First-principles data

* Ni2Pd3Au2O8 (P-1): r2SCAN+U (remark: the magnetic order is undecided) site magnetic moment (max.) 1.74 Bohr magnetons, magnetic polarization J 0.11 T, E(lowest non-FM order) − E(FM) 0.0 meV per magnetic atom
* Ru2 Ta1 V1 (Fm-3m, no. 225): DFT (r2SCAN) site magnetic moment (max.) 1.57 Bohr magnetons, magnetic polarization J 0.00 T, Fermi-level spin polarization magnitude 0.0 %, E(lowest non-FM order) − E(FM) -122 meV per magnetic atom